DFT results

formula & symmetry & case & functional & remark & result \\
\hline
HfC & Fm-3m & in tension along [111], other stresses relaxed & RPBE & past the first instability in r2SCAN & true stress at 17.5% elongation 58.8 GPa; true stress at 20% elongation 63.7 GPa; true stress at 22.5% elongation 67.7 GPa; true stress at 25% elongation 71.0 GPa; true stress at 27.5% elongation 73.5 GPa; true stress at 30% elongation 75.3 GPa \\
Ge & Fd-3m & ordered alloy with tin at a site fraction x = 1/16 on the germanium sublattice, cell formula Ge15Sn, SG R3m, charge 0, tensile axis [111], other σ_ij = 0 & RPBE & - & true stress at 15% elongation 10.0 GPa; true stress at 16.2% elongation 10.1 GPa; true stress at 17.5% elongation 10.0 GPa; true stress at 20% elongation 9.20 GPa \\
SrF2 & Fm-3m & C1 (fluorite) structure, fully relaxed tensile deformation in the [110] direction & r²SCAN & past the first instability in r2SCAN & true stress at 30% elongation 11.5 GPa; true stress at 32.5% elongation 11.2 GPa \\
Mo & Im-3m & ordered alloy with gold at a site fraction x = 1/16 on the molybdenum sublattice, Mo15Au (Pm-3m), neutral cell, [100] uniaxial tension with lateral and shear stresses relaxed & RPBE & - & true stress at 12.5% elongation 18.2 GPa; true stress at 15% elongation 17.1 GPa \\
CdSe & P63mc & wurtzite structure, in tension along [0001], other stresses relaxed & r²SCAN & - & true stress at 15% elongation 8.45 GPa; true stress at 16.5% elongation 8.61 GPa; true stress at 17.5% elongation 8.60 GPa; true stress at 18.1% elongation 8.35 GPa; true stress at 18.8% elongation 8.08 GPa; true stress at 20% elongation 7.23 GPa \\
AlN & P6_3mc & ordered alloy with boron at a site fraction x = 1/8 on the aluminum sublattice, wurtzite-type, uncharged Al7BN8 cell in space group P3m1, [0001] tensile loading with all other stresses relaxed to zero & r²SCAN & the structure may change to another form before the highest stress & true stress at 11.6% elongation 23.0 GPa; true stress at 12.8% elongation 25.1 GPa; true stress at 13.4% elongation 26.4 GPa; true stress at 13.8% elongation 27.1 GPa; true stress at 14.1% elongation 27.9 GPa \\
PtAl2 & Fm-3m & C1 (fluorite) structure, fully relaxed tensile deformation in the [210] direction & GGA-PBEsol & past the first instability in r2SCAN & true stress at 10% elongation 10.6 GPa; true stress at 12.5% elongation 12.8 GPa; true stress at 15% elongation 15.2 GPa; true stress at 17.5% elongation 17.7 GPa; true stress at 20% elongation 20.1 GPa; true stress at 22.5% elongation 22.1 GPa \\
TiO2 & P4_2/mnm & rutile-type structure, uniaxial tension along [001], other stresses relaxed & RPBE & past the first instability in r2SCAN & true stress at 30% elongation 41.4 GPa; true stress at 32.5% elongation 41.8 GPa; true stress at 35% elongation 41.8 GPa; true stress at 37.5% elongation 41.6 GPa; true stress at 40% elongation 41.2 GPa; true stress at 42.5% elongation 40.6 GPa \\